crystal  theory  remark  valence-band offset (film minus the substrate) [eV]  conduction-band offset (film minus the substrate) [eV]
Nd₂O₂Se(0001)/CuGaSe₂(101) junction  r²SCAN+rVV10 with HSE06 band edges  4f levels left out  -0.426  1.19
P-421m BaS3(100) on Immm K2PtS2(011)  r²SCAN+rVV10 with HSE06 band edges  -  -1.41  -1.36